Relaxed structures from a DFT study of interstitial Ni at the C core of the basal 90° Shockley partial in SiC (P63mc)

They can include metastable forms and reference structures, such as a clean host or a free molecule. Learned potentials proposed many of the starting structures, and made any amorphous part.

The defect in the dipole's cell (C448NiSi448, charge +2, net moment 2 μB), relaxed in r2SCAN:
897
Lattice="19.5304 -20.1947 -1.4829 17.7455 20.1947 1.5496 0 0 12.3107" pbc="T T T"
C 6.957 -2.987 -0.074
Si 5.263 -2.281 -0.052
C 19.092 -17.97 -0.012
Si 20.893 -17.344 -0.004
C 20.984 -15.453 0.007
C 15.689 -15.419 -0.007
Si 17.464 -14.797 0.002
Si 22.777 -14.83 0.014
C 17.501 -12.905 0.018
C 22.818 -12.926 0.03
Si 15.739 -12.268 0.016
Si 21.044 -12.288 0.027
Si 26.393 -12.315 0.048
C 10.431 -10.401 0.016
C 15.738 -10.39 0.029
C 21.055 -10.393 0.041
Si 13.966 -9.768 0.026
Si 19.276 -9.759 0.039
C 8.647 -7.933 -0.003
C 13.944 -7.889 0.037
Si 10.415 -7.327 0.017
Si 15.701 -7.253 0.048
C 10.398 -5.465 0.026
C 31.803 -5.317 0.031
Si 6.911 -4.856 -0.03
Si 28.176 -4.585 0.036
C 33.716 -2.811 0.005
C 28.166 -2.607 0.002
Si 31.951 -2.153 -0.014
C 26.401 -10.4 0.052
Si 24.621 -9.752 0.05
C 19.255 -7.863 0.053
C 24.617 -7.835 0.062
C 29.971 -7.827 0.051
Si 21.026 -7.232 0.061
Si 26.399 -7.184 0.065
C 15.65 -5.369 0.066
C 20.975 -5.34 0.078
C 26.383 -5.26 0.078
Si 12.134 -4.798 0.057
Si 17.399 -4.725 0.075
Si 22.743 -4.696 0.088
C 12.064 -2.911 0.089
C 17.287 -2.831 0.095
C 22.633 -2.799 0.116
Si 10.295 -2.365 0.11
Si 15.492 -2.214 0.097
Si 20.806 -2.188 0.107
Si 26.234 -2.086 0.128
C 15.27 -0.328 0.121
C 20.599 -0.302 0.124
Si 18.792 0.327 0.11
Si 13.441 0.283 0.158
Si 24.057 0.378 0.184
C 25.867 -0.22 0.297
C 9.848 -0.535 0.36
C 8.248 -0.55 1.078
C 29.592 -0.195 1.307
Si 7.863 -2.387 1.432
Si 31.4 0.398 1.437
Si 18.24 -17.328 1.527
C 18.328 -15.439 1.54
Si 14.836 -14.767 1.534
Si 20.111 -14.811 1.548
Si 13.094 -12.259 1.549
Si 7.765 -7.342 1.534
C 7.773 -5.485 1.515
C 4.394 -2.892 1.49
C 30.984 -2.758 1.536
Si 2.67 -2.226 1.489
Si 34.644 -2.188 1.542
Si 29.197 -2.062 1.504
C 2.852 -0.326 1.477
C 34.842 -0.292 1.512
Si 4.656 0.29 1.471
Si 36.642 0.334 1.537
C 4.918 2.18 1.475
C 31.582 2.282 1.506
Si 6.761 2.788 1.476
Si 33.359 2.89 1.523
Si 28.171 3.033 1.527
C 6.818 4.685 1.507
C 28.184 4.877 1.541
Si 29.953 5.464 1.541
C 12.209 9.778 1.548
Si 10.432 10.436 1.542
Si 15.777 10.407 1.55
C 15.793 12.309 1.533
C 21.094 12.28 1.539
Si 17.575 12.926 1.533
Si 22.865 12.88 1.542
Si 12.238 12.973 1.53
C 17.625 14.819 1.517
C 22.891 14.751 1.527
Si 19.411 15.438 1.519
Si 14.087 15.483 1.51
C 19.512 17.335 1.505
Si 17.772 17.988 1.497
C 23.657 -15.473 1.554
C 14.859 -12.886 1.551
C 20.154 -12.914 1.564
C 25.491 -12.945 1.582
Si 18.386 -12.28 1.56
Si 23.714 -12.297 1.575
C 13.089 -10.393 1.561
C 18.391 -10.392 1.574
C 23.727 -10.393 1.586
Si 11.314 -9.789 1.555
Si 16.617 -9.76 1.571
Si 21.944 -9.757 1.584
Si 27.293 -9.751 1.594
C 11.299 -7.923 1.557
C 16.592 -7.871 1.584
C 21.931 -7.853 1.597
C 27.295 -7.823 1.6
Si 13.055 -7.285 1.575
Si 18.357 -7.241 1.593
Si 23.709 -7.214 1.604
Si 29.077 -7.176 1.589
C 13.017 -5.41 1.592
C 18.302 -5.353 1.61
C 23.669 -5.313 1.621
C 29.088 -5.24 1.577
Si 9.535 -4.897 1.578
Si 14.755 -4.746 1.606
Si 20.061 -4.714 1.62
Si 25.447 -4.651 1.627
Si 30.915 -4.663 1.567
C 9.543 -3.062 1.625
C 14.653 -2.852 1.63
C 19.947 -2.82 1.641
Si 12.866 -2.253 1.64
Si 18.14 -2.2 1.634
C 17.942 -0.313 1.646
Si 16.128 0.313 1.65
C 10.518 2.093 1.623
C 15.96 2.205 1.625
C 21.266 2.232 1.633
C 26.439 2.394 1.634
Si 12.321 2.775 1.621
Si 17.721 2.841 1.622
Si 22.998 2.885 1.636
C 12.249 4.675 1.588
C 17.63 4.729 1.6
C 22.933 4.766 1.604
Si 8.632 5.29 1.557
Si 14.035 5.335 1.59
Si 19.392 5.369 1.599
Si 24.672 5.441 1.592
C 8.641 7.218 1.55
C 14 7.241 1.571
C 19.348 7.26 1.579
C 24.651 7.309 1.573
C 29.957 7.331 1.558
Si 12.212 7.865 1.563
Si 17.566 7.881 1.574
Si 22.875 7.901 1.575
Si 28.184 7.936 1.559
C 17.552 9.771 1.556
C 22.86 9.772 1.56
Si 21.089 10.395 1.556
Si 26.4 10.396 1.56
C 25.36 -2.747 1.663
Si 23.498 -2.161 1.66
C 12.571 -0.371 1.713
C 23.243 -0.279 1.709
Si 21.437 0.343 1.666
Si 10.69 0.196 1.82
Si 26.616 0.554 1.87
Si 7.467 0.215 2.759
Si 28.838 0.562 2.817
C 5.59 -0.363 2.934
Si 6.926 -4.849 3.042
C 6.997 -2.973 2.99
Si 5.311 -2.26 3.002
C 32.206 -0.261 2.991
Si 2.029 0.318 3.015
Si 34.011 0.355 3.042
C 7.684 2.109 2.98
C 2.228 2.21 3.017
C 29.01 2.401 3.045
Si 4.044 2.828 3.017
Si 5.93 5.339 3.048
C 16.866 17.359 3.038
C 19.095 -17.969 3.066
Si 20.896 -17.343 3.074
C 20.984 -15.452 3.087
C 15.688 -15.418 3.071
Si 17.463 -14.795 3.08
Si 22.778 -14.831 3.095
C 17.501 -12.904 3.096
C 22.818 -12.927 3.111
Si 15.739 -12.268 3.093
Si 21.044 -12.288 3.107
Si 26.394 -12.316 3.127
C 10.433 -10.402 3.093
C 15.738 -10.39 3.106
C 21.055 -10.393 3.119
C 26.402 -10.4 3.131
Si 13.966 -9.77 3.102
Si 19.276 -9.759 3.116
Si 24.621 -9.752 3.128
C 8.649 -7.941 3.077
C 13.943 -7.892 3.112
C 19.255 -7.863 3.13
C 24.617 -7.835 3.14
C 29.97 -7.827 3.129
Si 10.42 -7.344 3.1
Si 15.701 -7.254 3.124
Si 21.026 -7.233 3.138
Si 26.399 -7.184 3.142
C 10.41 -5.493 3.114
C 15.65 -5.37 3.14
C 31.802 -5.317 3.109
Si 12.142 -4.811 3.137
Si 28.176 -4.586 3.114
C 33.713 -2.811 3.084
C 28.165 -2.608 3.08
Si 31.948 -2.153 3.065
C 34.197 2.243 3.062
Si 9.557 2.696 3.122
Si 30.769 2.957 3.051
C 9.537 4.627 3.108
C 14.951 4.713 3.133
C 20.29 4.741 3.142
C 25.555 4.839 3.132
C 30.814 4.825 3.076
Si 11.333 5.3 3.119
Si 16.725 5.357 3.133
Si 22.041 5.388 3.139
Si 27.307 5.479 3.09
C 11.318 7.221 3.103
C 16.68 7.254 3.114
C 22.005 7.272 3.117
C 27.301 7.337 3.097
Si 9.537 7.866 3.09
Si 14.893 7.875 3.107
Si 20.227 7.886 3.114
Si 25.526 7.923 3.108
C 9.54 9.787 3.081
C 14.885 9.773 3.091
C 20.21 9.768 3.098
C 25.516 9.784 3.1
Si 13.107 10.417 3.084
Si 18.439 10.402 3.092
Si 23.74 10.39 3.098
C 13.122 12.329 3.071
C 18.451 12.297 3.074
C 23.739 12.261 3.082
Si 14.914 12.943 3.069
Si 20.226 12.911 3.075
C 14.961 14.84 3.053
C 20.271 14.799 3.06
Si 22.048 15.408 3.06
Si 16.761 15.46 3.054
C 20.975 -5.34 3.155
C 26.383 -5.26 3.155
Si 17.4 -4.726 3.15
Si 22.743 -4.696 3.165
C 12.086 -2.926 3.173
C 17.29 -2.833 3.169
C 22.633 -2.8 3.193
Si 10.322 -2.399 3.193
Si 15.496 -2.216 3.169
Si 20.807 -2.188 3.182
Si 26.234 -2.087 3.205
C 15.277 -0.33 3.19
C 20.602 -0.303 3.199
Si 13.449 0.282 3.22
Si 18.796 0.326 3.181
C 13.266 2.174 3.164
C 18.627 2.218 3.163
C 23.879 2.265 3.182
Si 15.042 2.823 3.157
Si 20.374 2.856 3.166
Si 25.577 2.981 3.17
Si 24.057 0.379 3.261
C 25.869 -0.22 3.375
C 9.903 -0.564 3.469
C 8.314 -0.551 4.164
C 29.589 -0.195 4.385
Si 7.893 -2.384 4.503
C 2.917 -0.324 4.534
Si 4.754 0.285 4.503
Si 31.398 0.399 4.516
C 4.943 2.176 4.543
Si 6.785 2.772 4.528
Si 18.238 -17.328 4.603
C 18.327 -15.439 4.618
Si 14.835 -14.767 4.612
Si 20.11 -14.811 4.626
C 14.859 -12.887 4.629
C 20.153 -12.914 4.641
Si 13.095 -12.26 4.627
Si 18.385 -12.28 4.638
C 13.091 -10.395 4.639
Si 11.316 -9.794 4.635
Si 16.617 -9.76 4.649
C 11.304 -7.933 4.64
Si 7.766 -7.344 4.611
C 7.778 -5.485 4.592
Si 30.915 -4.663 4.645
C 4.422 -2.878 4.551
C 30.983 -2.757 4.615
Si 2.693 -2.222 4.556
Si 34.645 -2.187 4.617
Si 29.195 -2.062 4.582
C 34.848 -0.291 4.585
Si 36.652 0.335 4.606
C 31.58 2.282 4.584
Si 33.357 2.891 4.601
Si 28.171 3.033 4.605
C 6.828 4.676 4.58
C 28.184 4.877 4.619
Si 8.638 5.291 4.631
Si 29.953 5.463 4.619
C 8.643 7.219 4.628
C 14.002 7.243 4.648
C 29.958 7.33 4.635
Si 12.214 7.868 4.639
Si 28.185 7.935 4.636
C 12.21 9.779 4.625
C 17.553 9.772 4.633
C 22.86 9.77 4.639
Si 10.432 10.437 4.619
Si 15.778 10.408 4.626
Si 21.09 10.397 4.634
Si 26.4 10.391 4.638
C 15.795 12.31 4.61
C 21.097 12.283 4.616
Si 17.578 12.928 4.61
Si 22.869 12.885 4.617
Si 12.237 12.973 4.607
C 17.629 14.821 4.595
C 22.901 14.762 4.599
Si 19.417 15.444 4.595
Si 14.085 15.483 4.588
C 19.524 17.342 4.579
Si 17.781 17.991 4.573
C 17.967 19.889 4.558
C 25.494 -12.952 4.66
Si 23.716 -12.299 4.653
C 18.391 -10.392 4.651
C 23.729 -10.394 4.664
Si 21.945 -9.757 4.661
Si 27.294 -9.75 4.672
C 16.592 -7.871 4.661
C 21.931 -7.853 4.675
C 27.295 -7.822 4.678
Si 13.059 -7.292 4.653
Si 18.357 -7.242 4.67
Si 23.709 -7.214 4.681
Si 29.077 -7.176 4.667
C 13.027 -5.42 4.67
C 18.303 -5.354 4.687
C 23.669 -5.313 4.699
C 29.087 -5.24 4.655
Si 9.544 -4.911 4.657
Si 14.763 -4.751 4.683
Si 20.062 -4.715 4.697
Si 25.447 -4.651 4.705
C 9.563 -3.08 4.707
C 14.672 -2.857 4.706
C 19.95 -2.821 4.717
C 25.36 -2.747 4.741
Si 12.893 -2.261 4.715
Si 18.145 -2.201 4.709
Si 23.497 -2.161 4.737
C 17.954 -0.315 4.717
Si 16.15 0.313 4.714
Si 21.435 0.342 4.744
C 10.539 2.086 4.69
C 15.966 2.206 4.697
C 21.265 2.232 4.711
C 26.439 2.394 4.712
Si 12.334 2.777 4.691
Si 17.725 2.843 4.697
Si 22.997 2.885 4.714
C 12.255 4.677 4.664
C 17.632 4.73 4.676
C 22.933 4.766 4.682
Si 14.04 5.337 4.666
Si 19.394 5.37 4.676
Si 24.672 5.44 4.669
C 19.349 7.26 4.656
C 24.651 7.308 4.651
Si 17.568 7.882 4.65
Si 22.875 7.899 4.653
C 12.622 -0.374 4.785
C 23.242 -0.279 4.787
Si 10.76 0.183 4.888
Si 26.616 0.554 4.949
Si 7.525 0.223 5.832
Si 28.839 0.562 5.898
C 5.639 -0.37 6.022
C 7.717 2.109 6.045
C 19.095 -17.971 6.138
Si 20.896 -17.349 6.145
C 15.688 -15.419 6.149
Si 6.933 -4.847 6.118
C 7.013 -2.964 6.062
Si 5.322 -2.266 6.078
Si 31.95 -2.153 6.141
C 32.208 -0.262 6.067
Si 2.044 0.316 6.066
Si 34.014 0.355 6.116
C 2.245 2.206 6.092
C 34.196 2.243 6.139
C 29.009 2.401 6.124
Si 4.069 2.815 6.089
Si 30.769 2.957 6.129
C 4.136 4.711 6.116
Si 5.94 5.327 6.123
C 13.122 12.33 6.148
Si 14.914 12.943 6.146
C 14.962 14.841 6.13
C 20.279 14.804 6.134
Si 22.059 15.417 6.13
Si 16.762 15.461 6.129
C 16.868 17.36 6.111
C 20.985 -15.456 6.162
Si 17.463 -14.796 6.158
Si 22.778 -14.833 6.169
C 17.501 -12.905 6.174
C 22.818 -12.928 6.186
Si 15.739 -12.269 6.171
Si 21.044 -12.288 6.183
Si 26.395 -12.316 6.202
C 10.433 -10.402 6.173
C 15.739 -10.391 6.184
C 21.055 -10.394 6.196
C 26.402 -10.4 6.208
Si 13.966 -9.77 6.182
Si 19.276 -9.76 6.194
Si 24.622 -9.752 6.206
C 8.65 -7.941 6.155
C 13.944 -7.892 6.194
C 19.254 -7.863 6.208
C 24.617 -7.835 6.218
C 29.971 -7.826 6.206
Si 10.423 -7.347 6.18
Si 15.702 -7.256 6.203
Si 21.026 -7.233 6.216
Si 26.399 -7.184 6.22
C 10.418 -5.497 6.196
C 15.654 -5.373 6.22
C 20.975 -5.34 6.233
C 26.383 -5.26 6.233
C 31.803 -5.316 6.186
Si 12.156 -4.823 6.213
Si 17.404 -4.728 6.229
Si 22.743 -4.696 6.243
Si 28.176 -4.586 6.192
C 12.121 -2.945 6.247
C 17.301 -2.835 6.247
C 33.714 -2.811 6.159
C 28.165 -2.608 6.158
Si 15.513 -2.219 6.245
C 13.291 2.179 6.232
C 18.624 2.217 6.242
Si 9.592 2.706 6.185
Si 15.057 2.829 6.231
Si 20.372 2.856 6.245
Si 25.577 2.981 6.249
C 9.549 4.632 6.182
C 14.959 4.718 6.209
C 20.29 4.74 6.22
C 25.555 4.839 6.21
C 30.814 4.825 6.154
Si 11.344 5.307 6.194
Si 16.73 5.36 6.209
Si 22.041 5.388 6.217
Si 27.307 5.479 6.168
C 11.321 7.226 6.18
C 16.683 7.256 6.191
C 22.005 7.272 6.196
C 27.302 7.337 6.175
Si 9.54 7.868 6.166
Si 14.897 7.878 6.184
Si 20.227 7.886 6.192
Si 25.526 7.922 6.186
C 9.54 9.788 6.159
C 14.886 9.775 6.168
C 20.21 9.769 6.175
C 25.516 9.782 6.179
Si 13.108 10.419 6.161
Si 18.44 10.404 6.169
Si 23.741 10.39 6.174
C 18.454 12.299 6.152
C 23.741 12.262 6.158
Si 20.23 12.915 6.151
C 22.633 -2.8 6.271
Si 10.369 -2.425 6.256
Si 20.806 -2.188 6.261
Si 26.234 -2.087 6.283
C 15.323 -0.332 6.256
C 20.599 -0.303 6.278
Si 13.528 0.288 6.267
Si 18.793 0.325 6.262
Si 24.057 0.379 6.34
C 23.879 2.265 6.26
C 10.031 -0.59 6.508
C 25.868 -0.22 6.453
C 8.526 -0.554 7.144
C 29.593 -0.195 7.463
C 4.397 -2.907 7.607
Si 7.908 -2.382 7.57
Si 2.678 -2.233 7.623
C 2.883 -0.335 7.596
Si 4.72 0.258 7.563
Si 31.4 0.398 7.593
C 4.975 2.155 7.641
Si 6.84 2.759 7.593
C 19.526 17.341 7.642
Si 17.784 17.991 7.642
C 17.977 19.888 7.621
Si 18.24 -17.331 7.678
C 23.663 -15.483 7.703
C 18.328 -15.441 7.694
Si 14.835 -14.767 7.69
Si 20.111 -14.813 7.702
C 25.494 -12.953 7.734
C 14.859 -12.886 7.707
C 20.153 -12.915 7.718
Si 13.095 -12.26 7.705
Si 18.385 -12.28 7.716
Si 23.716 -12.3 7.728
C 13.09 -10.394 7.718
C 18.392 -10.393 7.729
C 23.729 -10.395 7.741
Si 11.316 -9.791 7.716
Si 16.617 -9.76 7.727
Si 21.945 -9.758 7.739
Si 27.294 -9.75 7.749
C 11.303 -7.927 7.724
C 16.592 -7.871 7.741
Si 7.767 -7.342 7.688
Si 13.06 -7.29 7.736
Si 18.357 -7.242 7.749
Si 29.078 -7.176 7.744
C 7.78 -5.483 7.668
C 29.088 -5.24 7.733
Si 9.547 -4.907 7.734
Si 30.916 -4.663 7.722
C 30.984 -2.758 7.692
Si 34.648 -2.188 7.692
Si 29.197 -2.062 7.66
C 34.851 -0.291 7.657
Si 36.655 0.333 7.674
C 10.591 2.107 7.747
C 31.581 2.282 7.661
Si 33.358 2.891 7.678
Si 28.171 3.033 7.683
C 6.842 4.665 7.661
C 12.271 4.692 7.74
C 28.184 4.877 7.697
Si 8.65 5.297 7.705
Si 14.051 5.346 7.742
Si 24.672 5.44 7.748
Si 29.953 5.463 7.697
C 8.646 7.221 7.705
C 14.007 7.248 7.725
C 19.349 7.26 7.734
C 24.651 7.309 7.729
C 29.958 7.33 7.714
Si 12.219 7.873 7.715
Si 17.568 7.883 7.728
Si 22.875 7.9 7.731
Si 28.185 7.935 7.715
C 12.211 9.783 7.702
C 17.553 9.772 7.711
C 22.86 9.771 7.716
Si 10.433 10.438 7.696
Si 15.778 10.409 7.704
Si 21.091 10.398 7.711
Si 26.401 10.39 7.716
C 15.795 12.31 7.688
C 21.099 12.284 7.693
Si 17.578 12.928 7.687
Si 22.871 12.886 7.691
Si 12.238 12.973 7.685
C 17.629 14.821 7.67
C 22.907 14.763 7.671
Si 19.417 15.443 7.666
Si 14.086 15.483 7.665
C 21.931 -7.853 7.753
C 27.296 -7.822 7.755
Si 23.709 -7.214 7.759
C 13.029 -5.417 7.755
C 18.303 -5.354 7.767
C 23.669 -5.313 7.777
Si 14.769 -4.753 7.763
Si 20.062 -4.715 7.776
Si 25.447 -4.651 7.782
C 9.571 -3.076 7.771
C 14.687 -2.862 7.787
C 19.95 -2.821 7.797
C 25.359 -2.747 7.819
Si 12.919 -2.267 7.786
Si 18.144 -2.202 7.792
Si 23.497 -2.161 7.815
C 12.749 -0.375 7.82
C 17.949 -0.315 7.804
Si 16.143 0.313 7.806
Si 21.434 0.342 7.823
C 15.962 2.205 7.78
C 21.264 2.232 7.789
C 26.439 2.394 7.79
Si 12.37 2.8 7.76
Si 17.723 2.842 7.778
Si 22.997 2.885 7.792
C 17.632 4.73 7.755
C 22.933 4.766 7.76
Si 19.393 5.369 7.754
C 23.241 -0.279 7.865
Si 10.991 0.215 7.854
Si 26.617 0.554 8.028
Si 8.533 0.149 8.875
Si 28.838 0.562 8.974
C 6.972 -2.957 9.109
C 32.212 -0.262 9.143
Si 2.021 0.308 9.148
C 7.859 2.16 9.132
C 19.094 -17.973 9.217
Si 20.894 -17.35 9.222
C 20.985 -15.457 9.238
C 15.689 -15.42 9.226
Si 17.464 -14.797 9.235
Si 22.777 -14.832 9.243
Si 15.739 -12.269 9.249
C 8.649 -7.934 9.234
Si 6.92 -4.846 9.183
C 33.716 -2.811 9.236
C 28.166 -2.607 9.235
Si 5.237 -2.335 9.168
Si 31.951 -2.153 9.218
C 5.228 -0.499 9.182
Si 34.017 0.354 9.191
C 2.234 2.2 9.163
C 34.198 2.242 9.215
C 29.01 2.401 9.201
Si 4.05 2.817 9.161
Si 30.769 2.956 9.207
C 30.814 4.825 9.232
Si 5.937 5.328 9.193
Si 27.307 5.479 9.246
Si 9.542 7.869 9.244
C 9.541 9.789 9.236
C 14.885 9.776 9.246
Si 13.108 10.419 9.24
Si 18.439 10.402 9.247
C 13.122 12.33 9.226
C 18.451 12.297 9.229
C 23.74 12.266 9.236
Si 14.914 12.943 9.224
Si 20.226 12.911 9.228
C 14.963 14.841 9.207
C 20.271 14.797 9.209
Si 22.048 15.402 9.197
Si 16.763 15.461 9.205
C 16.871 17.36 9.184
C 17.501 -12.905 9.251
C 22.818 -12.928 9.263
Si 21.044 -12.288 9.26
Si 26.394 -12.316 9.279
C 10.431 -10.401 9.251
C 15.739 -10.391 9.262
C 21.056 -10.394 9.274
C 26.402 -10.401 9.285
Si 13.967 -9.769 9.26
Si 19.276 -9.76 9.272
Si 24.621 -9.752 9.283
C 13.945 -7.891 9.274
C 19.255 -7.863 9.286
C 24.617 -7.835 9.295
C 29.971 -7.827 9.284
Si 10.42 -7.333 9.263
Si 15.703 -7.255 9.283
Si 21.026 -7.232 9.294
Si 26.399 -7.184 9.298
C 10.409 -5.475 9.28
C 15.653 -5.371 9.302
C 20.975 -5.34 9.312
C 26.383 -5.26 9.311
C 31.803 -5.317 9.264
Si 12.145 -4.802 9.291
Si 17.403 -4.727 9.309
Si 22.743 -4.696 9.321
Si 28.176 -4.585 9.269
C 12.095 -2.912 9.319
C 17.296 -2.833 9.33
C 22.632 -2.799 9.349
Si 10.341 -2.354 9.301
Si 15.505 -2.217 9.334
Si 20.806 -2.188 9.34
Si 18.792 0.326 9.344
C 13.274 2.178 9.325
C 18.623 2.217 9.322
C 23.878 2.265 9.338
Si 9.668 2.761 9.274
Si 15.05 2.826 9.317
Si 20.372 2.856 9.323
Si 25.576 2.981 9.326
C 9.573 4.66 9.257
C 14.956 4.716 9.29
C 20.289 4.741 9.298
C 25.555 4.839 9.288
Si 11.361 5.324 9.273
Si 16.728 5.358 9.289
Si 22.041 5.388 9.295
C 11.328 7.235 9.257
C 16.682 7.255 9.269
C 22.004 7.272 9.273
C 27.301 7.338 9.253
Si 14.896 7.878 9.264
Si 20.227 7.887 9.27
Si 25.526 7.924 9.265
C 20.21 9.769 9.253
C 25.516 9.784 9.258
Si 23.74 10.392 9.252
Si 26.234 -2.086 9.361
C 10.183 -0.455 9.392
C 15.298 -0.33 9.36
C 20.599 -0.303 9.358
Si 13.487 0.287 9.389
Si 24.056 0.378 9.417
C 25.865 -0.22 9.531
Ni 6.59 0.692 9.482
C 7.617 -0.519 10.453
C 29.596 -0.195 10.54
C 7.77 -5.461 10.744
C 4.379 -2.921 10.728
Si 7.769 -2.383 10.673
Si 2.653 -2.243 10.721
Si 29.198 -2.062 10.737
C 2.775 -0.342 10.726
C 34.848 -0.292 10.737
Si 4.545 0.234 10.737
Si 31.402 0.397 10.67
C 4.935 2.146 10.681
C 31.582 2.281 10.739
Si 6.829 2.797 10.723
C 6.833 4.683 10.731
C 17.627 14.82 10.748
Si 19.415 15.438 10.745
Si 14.087 15.483 10.743
C 19.522 17.337 10.721
Si 17.78 17.988 10.719
C 17.964 19.886 10.696
Si 18.24 -17.331 10.757
C 23.662 -15.481 10.778
C 18.328 -15.441 10.772
Si 14.836 -14.767 10.767
Si 20.111 -14.813 10.779
C 14.859 -12.886 10.784
C 20.154 -12.915 10.795
C 25.492 -12.947 10.812
Si 13.095 -12.259 10.783
Si 18.386 -12.28 10.793
Si 23.714 -12.297 10.806
C 13.089 -10.394 10.795
C 18.392 -10.393 10.807
C 23.728 -10.394 10.818
Si 11.315 -9.79 10.792
Si 16.617 -9.76 10.805
Si 21.945 -9.757 10.816
Si 27.293 -9.751 10.827
C 11.302 -7.925 10.798
C 16.593 -7.871 10.819
C 21.931 -7.853 10.83
C 27.295 -7.823 10.833
Si 7.766 -7.33 10.765
Si 13.057 -7.284 10.811
Si 18.358 -7.242 10.827
Si 23.709 -7.214 10.837
Si 29.078 -7.176 10.822
C 13.02 -5.407 10.83
C 18.303 -5.353 10.845
C 29.088 -5.24 10.81
Si 9.525 -4.851 10.8
Si 14.759 -4.746 10.841
Si 30.916 -4.664 10.8
C 9.509 -2.966 10.827
C 30.985 -2.758 10.769
Si 34.647 -2.188 10.771
Si 36.651 0.331 10.757
Si 33.359 2.889 10.755
Si 28.171 3.034 10.76
C 12.259 4.683 10.822
C 17.63 4.729 10.833
C 22.933 4.766 10.838
C 28.184 4.877 10.774
Si 8.65 5.297 10.787
Si 14.043 5.34 10.825
Si 19.393 5.369 10.832
Si 24.671 5.441 10.825
Si 29.953 5.464 10.774
C 8.645 7.221 10.782
C 14.004 7.245 10.804
C 19.348 7.26 10.811
C 24.651 7.309 10.807
C 29.957 7.331 10.791
Si 12.216 7.871 10.798
Si 17.567 7.881 10.807
Si 22.875 7.901 10.809
Si 28.185 7.936 10.793
C 12.211 9.781 10.782
C 17.552 9.771 10.789
C 22.86 9.773 10.794
Si 10.433 10.438 10.775
Si 15.778 10.408 10.783
Si 21.09 10.397 10.789
Si 26.4 10.395 10.795
C 15.793 12.309 10.766
C 21.096 12.283 10.771
Si 17.576 12.927 10.765
Si 22.867 12.887 10.771
Si 12.238 12.973 10.763
C 22.894 14.766 10.751
C 23.669 -5.313 10.854
Si 20.062 -4.714 10.854
Si 25.447 -4.651 10.86
C 14.659 -2.852 10.866
C 19.948 -2.82 10.876
C 25.359 -2.747 10.896
Si 12.876 -2.25 10.876
Si 18.142 -2.2 10.872
Si 23.497 -2.161 10.893
C 12.593 -0.368 10.948
C 17.946 -0.314 10.885
C 23.241 -0.279 10.943
Si 16.136 0.314 10.893
Si 21.435 0.342 10.901
C 10.54 2.115 10.862
C 15.96 2.206 10.862
C 21.265 2.232 10.867
C 26.439 2.394 10.867
Si 12.342 2.784 10.86
Si 17.721 2.842 10.857
Si 22.997 2.885 10.87
Si 10.724 0.221 11.018
Si 26.618 0.554 11.104
Si 28.838 0.561 12.049
Si 7.235 0.244 12.102
C 5.433 -0.379 12.243
C 32.211 -0.262 12.222
C 7.658 2.115 12.249
C 2.228 2.204 12.245
Si 4.049 2.819 12.25
Si 1.983 0.314 12.263
Si 34.016 0.353 12.272
C 34.198 2.241 12.294
C 29.01 2.401 12.278
Si 30.77 2.956 12.284
C 9.533 4.623 12.342
C 30.814 4.825 12.309
Si 5.932 5.336 12.279
Si 27.307 5.479 12.323
C 11.318 7.221 12.335
C 16.68 7.254 12.348
C 27.301 7.338 12.33
Si 9.538 7.867 12.324
Si 14.894 7.876 12.342
Si 20.226 7.886 12.348
Si 25.526 7.924 12.342
C 9.54 9.787 12.314
C 14.885 9.774 12.324
C 20.209 9.768 12.33
C 25.515 9.785 12.334
Si 13.107 10.418 12.319
Si 18.437 10.401 12.325
Si 23.741 10.394 12.33
C 13.122 12.329 12.304
C 18.449 12.295 12.307
C 23.74 12.27 12.314
Si 14.914 12.943 12.302
Si 20.223 12.908 12.308
C 14.962 14.84 12.285
C 20.264 14.793 12.291
Si 22.04 15.393 12.297
Si 16.762 15.46 12.284
C 16.87 17.36 12.265
C 13.267 2.176 12.407
C 18.624 2.218 12.399
C 23.879 2.265 12.415
Si 9.552 2.69 12.367
Si 15.042 2.823 12.396
Si 20.372 2.856 12.4
Si 25.577 2.981 12.403
C 14.952 4.713 12.368
C 20.29 4.741 12.376
C 25.555 4.839 12.365
Si 11.334 5.299 12.354
Si 16.725 5.357 12.368
Si 22.041 5.388 12.372
C 22.004 7.272 12.351
C 17.939 19.886 13.796
